DFT results

| formula | system | theory | remark | result |
|---|---|---|---|---|
| aqueous cleavage of the Si-O bond of SiF-O at a corner of the prism Si6O9, on the edge between its two triangles, whose other corners bear H (a cluster model of SiO2) by water | pure water, 3 explicit water molecules added, via the associative pathway | ωB97M-V/SMD//B3LYP-D4 | this method missed its lab check | E_elec(RC) rel. to isolated reactants -26.2 kJ mol⁻¹; ΔE_elec of TS1 (Si-O formation) vs. separated reactants -17.3 kJ mol⁻¹; relative electronic energy of the first intermediate (adduct, separated reactants = 0) -26.5 kJ mol⁻¹; Eel(TS2, H transfer) − Eel(separated reactants) -2.4 kJ mol⁻¹; ΔEel(separated reactants → adduct IM2) -16.4 kJ mol⁻¹; relative electronic energy of TS3 (transfer of 2 H, separated reactants = 0) 11.9 kJ mol⁻¹ |
| aqueous oxidation of the Si-H bond of SiH2(CH3)-H (a cluster model of hydrogen-rich SiC or SiCO) by H2O2 | microsolvated by 3 additional waters, 1 mol/L etchant, concerted oxidation | ωB97M-V/SMD//B3LYP-D4 | this method missed its lab check | E_elec(RC) rel. to isolated reactants -13.9 kJ mol⁻¹; electronic energy of the transition state relative to the separated reactants (Si-O forms, H-O forms, Si-H breaks and O-O breaks) 102.0 kJ/mol; electronic energy ΔE of the product complex referenced to the free reactants -457.7 kJ mol⁻¹ |
| reaction of SiH2(GeH3)–GeH3 (model compound for SiGe) with HF and the H3O⁺ ion that cleaves the Si–Ge linkage in water | associative route in 1 M pre-associated etchant with 3 extra explicit solvent waters | ωB97M-V/SMD//B3LYP-D4 | this method missed its lab check | E_elec(RC) rel. to isolated reactants -24.2 kJ mol⁻¹; relative electronic energy of the first intermediate (adduct, separated reactants = 0) 40.9 kJ mol⁻¹; ΔE_elec of INT2 (bond broken, new group on the center) vs. separated reactants 63.1 kJ mol⁻¹; relative electronic energy of TS3 (transfer of 2 H, separated reactants = 0) 71.1 kJ mol⁻¹; electronic energy ΔE of the product complex referenced to the free reactants -90.4 kJ mol⁻¹ |
| aqueous cleavage of the Si-C bond of SiF3-C≡CH (a cluster model of a low-k film, as made or after a plasma) by OH⁻ | associative pathway, 3 additional explicit waters, etchant concentration 1 mol/L | ωB97M-V/SMD//B3LYP-D4 | this method missed its lab check | E_elec(RC) rel. to isolated reactants -19.8 kJ mol⁻¹; relative electronic energy of the first intermediate (adduct, separated reactants = 0) -161.4 kJ mol⁻¹; electronic energy of TS2 (Si-C bond cleavage) relative to the separated reactants -72.8 kJ mol⁻¹; ΔE_elec of INT2 (bond broken, new group on the center) vs. separated reactants -77.4 kJ mol⁻¹; relative electronic energy of TS3 (transfer of 2 H, separated reactants = 0) -72.3 kJ mol⁻¹; electronic energy ΔE of the product complex referenced to the free reactants -214.3 kJ mol⁻¹ |
| B–O bond cleavage in B(OH)F-OSi(OH)3 (a borosilicate glass cluster model) by H3PO4 in aqueous solution | associative pathway, 3 additional explicit waters, etchant concentration 1 mol/L | ωB97M-V/SMD//B3LYP-D4 | this method missed its lab check | E_elec(RC) rel. to isolated reactants -55.5 kJ mol⁻¹ |
| HF2⁻-induced rupture of the Si–Si bond in the model SiGe cluster Si(OH)3-Si(SiH3)(GeH3)2 in water | associative pathway, 3 additional explicit waters, etchant concentration 1 mol/L | ωB97M-V/SMD//B3LYP-D4 | this method missed its lab check | E_elec(RC) rel. to isolated reactants -63.7 kJ mol⁻¹; ΔE_elec of TS1 (Si-F formation) vs. separated reactants -24.8 kJ mol⁻¹; relative electronic energy of the first intermediate (adduct, separated reactants = 0) -48.0 kJ mol⁻¹; electronic energy of transition state 2, where the silicon–silicon bond breaks, relative to infinitely separated reactants -35.7 kJ mol⁻¹; ΔE_elec of INT2 (bond broken, new group on the center) vs. separated reactants -62.0 kJ mol⁻¹; electronic energy ΔE of the third TS (transfer of H) measured from the isolated reactants -47.6 kJ mol⁻¹ |
| aqueous cleavage of the Si-O bond of Si(OH)3-OAs(OH)2 (a cluster model of arsenic-doped oxide) by H3PO4 with H3O⁺ | associative route in 1 M pre-associated etchant with 3 extra explicit solvent waters | ωB97M-V/SMD//B3LYP-D4 | this method missed its lab check; a structure keeps a stray imaginary mode | E_elec(RC) rel. to isolated reactants -62.4 kJ mol⁻¹ |
| the aqueous cleavage of the Si-N bond of Si(SiH3)3-NHSiH3 (a cluster model of silicon-rich nitride) by HF | 3 further explicit waters, etchant at 1 mol/L, associative path | ωB97M-V/SMD//B3LYP-D4 | this method missed its lab check | E_elec(RC) rel. to isolated reactants -26.2 kJ mol⁻¹; ΔE_elec of TS1 (Si-F formation) vs. separated reactants -7.5 kJ mol⁻¹; Eel(adduct intermediate) − Eel(separated reactants) -62.9 kJ mol⁻¹; electronic energy ΔE of the product complex referenced to the free reactants -64.0 kJ mol⁻¹ |
| rupture of the Si-N bond of Si(NHSiH3)2(OH)-NHSiH3 (cluster model of silicon nitride) by CH3COOH in aqueous solution | associative pathway, 3 additional explicit waters, etchant concentration 1 mol/L | ωB97M-V/SMD//B3LYP-D4 | this method missed its lab check | E_elec(RC) rel. to isolated reactants -40.2 kJ mol⁻¹; ΔE_elec of TS1 (Si-O formation) vs. separated reactants -16.0 kJ mol⁻¹; Eel(adduct intermediate) − Eel(separated reactants) -59.2 kJ mol⁻¹; electronic energy of TS2 (Si-N bond cleavage) relative to the separated reactants -32.8 kJ mol⁻¹; electronic energy ΔE of the product complex referenced to the free reactants -55.0 kJ mol⁻¹ |
| aqueous cleavage of the Si-Ge bond of Si(OH)2-Ge on an edge of a ten-atom cage cut from silicon and capped with H, as on a (100) face, with Si elsewhere (a cluster model of SiGe) by HF2⁻ | associative pathway, 3 additional explicit waters, etchant concentration 1 mol/L | ωB97M-V/SMD//B3LYP-D4 | this method missed its lab check | E_elec(RC) rel. to isolated reactants -49.8 kJ mol⁻¹; ΔE_elec of TS1 (Si-F formation) vs. separated reactants -27.9 kJ mol⁻¹; relative electronic energy of the first intermediate (adduct, separated reactants = 0) -52.4 kJ mol⁻¹; electronic energy of TS2 (Si-Ge bond cleavage) relative to the separated reactants -50.1 kJ mol⁻¹; ΔE_elec of INT2 (bond broken, new group on the center) vs. separated reactants -64.4 kJ mol⁻¹; electronic energy ΔE of the third TS (transfer of H) measured from the isolated reactants -29.0 kJ mol⁻¹ |
| aqueous cleavage of the Ge-Ge bond of GeH-Ge at a corner of a ten-atom cage cut from germanium and capped with H, as on a (111) face (a cluster model of germanium) by HF | 3 additional explicit water molecules, 1 M etchant, dissociative pathway | ωB97M-V/SMD//B3LYP-D4 | this method missed its lab check | E_elec(RC) rel. to isolated reactants -27.0 kJ mol⁻¹; electronic energy of the first transition state relative to the separated reactants (Ge-Ge breaks and H transfer) 144.5 kJ/mol; electronic energy of the intermediate relative to the separated reactants (with the bond broken and nothing in its place) 112.7 kJ/mol; relative electronic energy of TS2 (Ge–F bond forming, separated reactants = 0) 129.8 kJ mol⁻¹; electronic energy ΔE of the product complex referenced to the free reactants -0.4 kJ mol⁻¹ |